Relaxed structures from a DFT study of an ordered monolayer of the thiol C4H10S (R-SH → RS* + ½ H2, R = butyl) on bare Nb(110)

They can include metastable forms, forms that only their symmetry keeps from distorting, and reference structures, such as a clean host or a free molecule. Many lattices were held, and may come from another functional. Learned potentials proposed many of the starting structures, and made any amorphous part.

A slab (8 C, 18 H, 20 Nb and 2 S atoms), relaxed in rev-vdW-DF2 with the first 10 atoms held:
48
Lattice="2.8527 8.0686 0 -3.8036 2.6895 0 0 0 30" pbc="T T F"
Nb -1.902 1.345 1
Nb -2.853 4.034 1
Nb 0 4.034 1
Nb -0.951 6.724 1
Nb 1.902 6.724 1
Nb 0 0 3.329
Nb -0.951 2.69 3.329
Nb -1.902 5.379 3.329
Nb 0.951 5.379 3.329
Nb 0 8.069 3.329
Nb -1.866 1.392 5.577
Nb -2.85 4.037 5.638
Nb -0.951 6.722 5.642
Nb 1.867 6.676 5.578
Nb -0.001 4.034 5.735
Nb 2.788 7.973 7.824
Nb 0.072 8.167 7.827
Nb -1.915 5.38 7.998
Nb -0.958 2.651 8.08
Nb 0.975 5.421 8.093
S -2.915 3.859 9.647
S -0.747 6.795 9.635
H -0.832 1.254 11.288
C 0.263 1.298 11.396
H 0.472 4.915 11.498
C -0.38 6.891 11.453
H 0.559 7.468 11.499
H 0.54 2.303 11.759
H -0.428 9.969 11.838
H -1.184 7.486 11.918
H -1.193 4.993 12.07
C -0.229 5.527 12.101
C -3.024 2.876 12.294
H -1.922 2.916 12.345
C 0.263 5.639 13.547
H 1.256 6.12 13.552
H 1.939 8.301 13.63
C -3.617 2.972 13.704
H 1.012 3.598 13.716
H 0.413 1.277 14.131
H -0.405 6.314 14.113
H -0.42 8.948 14.234
H -0.652 3.811 14.306
C 0.34 4.288 14.254
C -0.259 9.955 14.654
H -2.033 1.993 14.844
H 0.717 4.39 15.284
H -0.776 10 15.625

A slab (8 C, 18 H, 20 Nb and 2 S atoms), relaxed in rev-vdW-DF2 with the first 10 atoms held:
48
Lattice="-6.6563 2.6895 0 -0.9509 -5.3791 0 0 0 30" pbc="T T F"
Nb -2.853 -4.034 1
Nb -6.656 -1.345 1
Nb -3.804 -1.345 1
Nb -0.951 -1.345 1
Nb -4.755 1.345 1
Nb -4.755 -2.69 3.329
Nb -1.902 -2.69 3.329
Nb -5.705 0 3.329
Nb -2.853 0 3.329
Nb 0 0 3.329
Nb -2.843 -4.015 5.645
Nb -0.973 -1.386 5.616
Nb -4.743 1.363 5.602
Nb -6.646 -1.352 5.659
Nb -3.806 -1.343 5.691
Nb -0.078 -0.165 7.861
Nb -2.826 0.11 7.921
Nb -5.613 0.107 7.95
Nb -1.845 -2.803 8.114
Nb -4.813 -2.669 8.079
S -6.73 -1.425 9.565
S -3.253 -1.527 9.683
C -6.73 -1.868 11.373
H -3.3 0.982 11.414
H -6.236 2.507 11.41
C -3.071 -1.159 11.487
H -5.668 -1.963 11.648
H -1.983 -1.111 11.648
H -4.809 0.124 11.71
H -1.878 -3.552 11.929
H -3.462 -2.038 12.028
C -3.733 0.122 11.961
H -7.089 0.157 11.988
C -0.813 -3.545 12.224
C -3.535 0.269 13.475
H -4.855 -2.967 13.62
C -0.68 -3.797 13.729
H -2.453 0.332 13.693
H -5.341 1.407 13.887
H -1.055 -4.808 13.97
H -6.267 -1.108 14.005
H -3.885 -0.652 13.978
C -4.257 1.471 14.071
H -2.504 -2.774 14.362
H -1.059 -1.742 14.361
C -1.423 -2.761 14.572
H -4.103 1.542 15.159
H -1.288 -2.948 15.648

A slab (8 C, 18 H, 20 Nb and 2 S atoms), relaxed in rev-vdW-DF2 with the first 10 atoms held:
48
Lattice="-6.6563 2.6895 0 -0.9509 -5.3791 0 0 0 30" pbc="T T F"
Nb -2.853 -4.034 1
Nb -6.656 -1.345 1
Nb -3.804 -1.345 1
Nb -0.951 -1.345 1
Nb -4.755 1.345 1
Nb -4.755 -2.69 3.329
Nb -1.902 -2.69 3.329
Nb -5.705 0 3.329
Nb -2.853 0 3.329
Nb 0 0 3.329
Nb -2.832 -3.997 5.613
Nb -0.958 -1.359 5.649
Nb -4.768 1.32 5.6
Nb -6.655 -1.343 5.696
Nb -3.815 -1.337 5.654
Nb -4.862 -2.818 7.928
Nb -0.023 -0.085 7.945
Nb -2.775 0.153 7.861
Nb -1.976 -2.567 8.083
Nb -5.662 -0.019 8.103
S -3.774 -1.292 9.538
S -7.232 -1.108 9.707
H -2.386 0.622 11.273
C -3.45 -1.252 11.362
H -6.237 -2.35 11.482
H -2.578 -1.912 11.481
C -7.06 -1.615 11.486
H -1.329 -4.846 11.737
H -4.065 0.783 11.761
H -4.312 -1.718 11.859
C -3.171 0.146 11.891
H -5.954 0.149 12.06
H -1.012 -2.466 12.436
C -6.799 -0.456 12.434
C -2.755 0.095 13.367
H -2.838 -3.284 13.478
H -1.795 -0.447 13.45
H -5.589 -1.521 13.873
C -6.519 -0.925 13.866
H -3.489 -0.506 13.936
C -3.574 -3.906 14.01
H -4.537 -3.371 13.986
H -7.321 -1.611 14.196
H -5.632 0.959 14.52
H -0.693 -1.91 14.945
C -6.395 0.236 14.852
H -3.259 -3.978 15.063
H -6.111 -0.114 15.857

A slab (4 C, 9 H, 12 Nb and 1 S atoms), relaxed in rev-vdW-DF2 with the first 6 atoms held:
26
Lattice="0.9509 5.3791 0 -3.8036 2.6895 0 0 0 30" pbc="T T F"
Nb -1.902 1.345 1
Nb -2.853 4.034 1
Nb 0 4.034 1
Nb 0 0 3.329
Nb -0.951 2.689 3.329
Nb -1.902 5.379 3.329
Nb -2.883 3.992 5.636
Nb 0.028 4.075 5.636
Nb -0.954 6.724 5.695
Nb -0.881 2.793 7.911
Nb -1.978 5.273 7.909
Nb 0.939 5.381 8.123
S -1.016 6.766 9.578
H -2.089 4.823 11.446
C -0.913 6.623 11.428
H -0.879 0.789 11.629
H -1.86 2.276 11.816
H -3.016 6.286 11.788
C -2.049 5.787 11.993
C -1.886 5.532 13.496
H -3.076 3.704 13.56
H -0.915 5.034 13.675
H -0.19 2.486 13.947
H -1.836 6.497 14.035
C -3.017 4.679 14.072
H -2.873 4.486 15.146

A slab (4 C, 9 H, 12 Nb and 1 S atoms), relaxed in rev-vdW-DF2 with the first 6 atoms held:
26
Lattice="0.9509 5.3791 0 -3.8036 2.6895 0 0 0 30" pbc="T T F"
Nb -1.902 1.345 1
Nb -2.853 4.034 1
Nb 0 4.034 1
Nb 0 0 3.329
Nb -0.951 2.689 3.329
Nb -1.902 5.379 3.329
Nb -1.871 1.39 5.634
Nb -0.028 3.995 5.636
Nb -2.852 4.036 5.695
Nb 0.88 5.276 7.914
Nb -1.824 5.487 7.905
Nb -0.951 2.691 8.126
S -2.848 4.047 9.58
C -2.917 4.179 11.431
H -1.263 1.333 11.459
H -2.828 5.259 11.638
H -2.016 3.67 11.814
H 0.524 5.196 11.796
C -0.395 0.906 12.001
C -0.53 1.172 13.504
H -1.752 6.381 13.595
H -0.505 2.264 13.682
H -3.455 3.449 14.034
H -0.892 4.868 13.959
C -0.861 5.963 14.093
H -0.947 6.171 15.17

A slab (4 C, 9 H, 12 Nb and 1 S atoms), relaxed in rev-vdW-DF2 with the first 6 atoms held:
26
Lattice="0.9509 5.3791 0 -3.8036 2.6895 0 0 0 30" pbc="T T F"
Nb -1.902 1.345 1
Nb -2.853 4.034 1
Nb 0 4.034 1
Nb 0 0 3.329
Nb -0.951 2.689 3.329
Nb -1.902 5.379 3.329
Nb -2.877 4.001 5.638
Nb 0.034 4.085 5.635
Nb -1.899 1.347 5.693
Nb -0.873 2.806 7.885
Nb -1.97 5.291 7.929
Nb -3.793 2.69 8.119
S -1.805 1.337 9.582
C -1.713 1.803 11.382
H -0.821 2.447 11.424
H -2.603 2.425 11.558
H -2.205 4.7 11.582
H 0.128 5.334 12.05
C -0.682 6.022 12.356
C -1.985 5.242 12.52
H -2.813 5.961 12.661
H -1.337 1.059 13.339
H -1.08 3.594 13.635
C -1.934 4.287 13.714
H -2.848 3.68 13.797
H -1.816 4.847 14.657

A slab (8 C, 18 H, 28 Nb and 2 S atoms), relaxed in rev-vdW-DF2 with the first 14 atoms held:
56
Lattice="4.7545 10.7582 0 -3.8036 2.6895 0 0 0 30" pbc="T T F"
Nb -1.902 1.345 1
Nb -2.853 4.034 1
Nb 0 4.034 1
Nb -0.951 6.724 1
Nb 1.902 6.724 1
Nb 0.951 9.413 1
Nb 3.804 9.413 1
Nb 0 0 3.329
Nb -0.951 2.689 3.329
Nb -1.902 5.379 3.329
Nb 0.951 5.379 3.329
Nb 0 8.069 3.329
Nb 2.853 8.069 3.329
Nb 1.902 10.758 3.329
Nb -2.854 4.032 5.532
Nb 1.88 6.689 5.637
Nb 0.969 9.449 5.637
Nb 0.015 4.054 5.665
Nb -0.945 6.724 5.691
Nb 3.798 9.415 5.695
Nb 2.837 12.082 5.668
Nb -0.95 2.686 7.821
Nb -3.732 2.792 7.881
Nb -1.969 5.279 7.861
Nb 2.779 7.971 7.919
Nb 0.067 8.165 7.923
Nb 0.962 5.386 8.105
Nb 1.888 10.752 8.108
S -0.961 6.684 9.576
S 3.791 9.453 9.576
H 0.414 3.896 11.12
H -2.624 5.025 11.381
C -1.26 6.691 11.416
C 3.754 9.479 11.434
H 1.621 9.18 11.538
H 2.565 7.694 11.637
C 1.189 3.387 11.727
H -1.194 7.749 11.721
H 3.759 10.547 11.709
H 0.899 11.712 11.764
H -0.426 6.133 11.872
C 2.539 8.747 11.981
H -1.334 3.262 12.84
H -0.519 1.731 13.227
C 0.809 3.459 13.208
C -0.55 2.806 13.47
H 0.785 4.517 13.532
C 2.468 8.806 13.51
H 0.319 8.463 13.674
H -2.217 5.658 13.822
H 1.3 6.983 13.781
H 2.427 9.863 13.834
H 3.399 8.391 13.939
C 1.262 8.048 14.067
H -0.856 2.906 14.523
H 1.222 8.1 15.165

A slab (8 C, 18 H, 28 Nb and 2 S atoms), relaxed in rev-vdW-DF2 with the first 14 atoms held:
56
Lattice="0 8.0686 0 -6.6563 2.6895 0 0 0 30" pbc="T T F"
Nb -1.902 1.345 1
Nb -5.705 4.034 1
Nb -2.853 4.034 1
Nb 0 4.034 1
Nb -3.804 6.724 1
Nb -0.951 6.724 1
Nb -4.755 9.413 1
Nb 0 0 3.329
Nb -3.804 2.689 3.329
Nb -0.951 2.689 3.329
Nb -4.755 5.379 3.329
Nb -1.902 5.379 3.329
Nb -5.705 8.069 3.329
Nb -2.853 8.069 3.329
Nb -1.909 1.327 5.623
Nb -6.651 6.738 5.628
Nb -3.833 6.678 5.605
Nb -4.738 9.453 5.615
Nb -5.702 4.039 5.708
Nb -2.851 4.018 5.698
Nb -0.954 6.722 5.66
Nb -2.945 7.884 7.837
Nb -1.915 5.316 7.949
Nb -5.649 8.246 7.873
Nb 0 0.063 7.975
Nb -3.807 2.658 8.035
Nb -0.948 2.713 7.98
Nb -4.731 5.357 8.042
S -2.031 1.214 9.572
S -6.359 6.713 9.611
H -3.583 3.337 11.048
H -4.384 8.992 11.133
C -2.251 0.943 11.4
H -1.747 5.054 11.449
H -5.964 2.945 11.542
C -6.469 6.798 11.456
H -2.052 7.938 11.521
H -0.387 6.182 11.569
H -0.148 3.112 11.779
H -5.437 6.956 11.811
H -1.466 1.516 11.92
C -0.757 5.203 11.924
C -3.648 9.396 11.857
C -3.848 2.835 12.002
C -5.282 3.196 12.373
H -5.383 4.273 12.577
H -3.145 3.22 12.765
H -3.846 8.9 12.828
H -5.617 2.65 13.272
C -0.907 5.207 13.449
H -2.9 6.093 13.462
H -1.585 7.266 13.716
H -1.216 4.199 13.784
C -1.918 6.241 13.944
H -6.578 8.082 13.916
H -2.064 6.172 15.033

A slab (8 C, 18 H, 28 Nb and 2 S atoms), relaxed in rev-vdW-DF2 with the first 14 atoms held:
56
Lattice="-9.509 2.6895 0 -0.9509 -5.3791 0 0 0 30" pbc="T T F"
Nb -2.853 -4.034 1
Nb -9.509 -1.345 1
Nb -6.656 -1.345 1
Nb -3.804 -1.345 1
Nb -0.951 -1.345 1
Nb -7.607 1.345 1
Nb -4.754 1.345 1
Nb -7.607 -2.69 3.329
Nb -4.755 -2.69 3.329
Nb -1.902 -2.69 3.329
Nb -8.558 0 3.329
Nb -5.705 0 3.329
Nb -2.853 0 3.329
Nb 0 0 3.329
Nb -5.688 -3.995 5.627
Nb -3.817 -1.382 5.63
Nb -0.932 -1.312 5.627
Nb -7.629 1.309 5.624
Nb -2.856 -4.036 5.673
Nb -9.51 -1.344 5.682
Nb -6.652 -1.342 5.668
Nb -7.732 -2.807 7.902
Nb -1.781 -2.584 7.919
Nb -2.921 -0.114 7.906
Nb -5.625 0.118 7.902
Nb -8.51 -0.002 7.977
Nb -0.049 -0.001 7.967
Nb -4.765 -2.684 8.099
S -6.612 -1.389 9.534
S -2.971 -3.944 9.554
C -2.911 -4.032 11.405
H -7.798 -3.278 11.4
C -6.715 -1.421 11.388
H -8.823 -1.846 11.463
H -3.21 -0.398 11.544
H -1.968 -4.551 11.643
H -4.096 1.126 11.636
H -5.744 -1.812 11.732
H -6.807 -0.369 11.703
H -2.84 -2.988 11.754
C -7.881 -2.273 11.857
C -3.169 0.622 11.974
C -7.951 -2.391 13.382
H -8.102 1.104 13.41
C -3.131 0.551 13.504
H -9.133 2.546 13.505
H -4.317 -1.265 13.732
H -7.003 -2.813 13.763
H -8.039 -1.385 13.831
H -2.186 0.078 13.826
H -5.274 0.233 13.785
C -8.173 2.118 13.837
H -4.066 -3.802 13.918
C -4.315 -0.22 14.087
H -8.206 2.022 14.933
H -4.283 -0.241 15.187
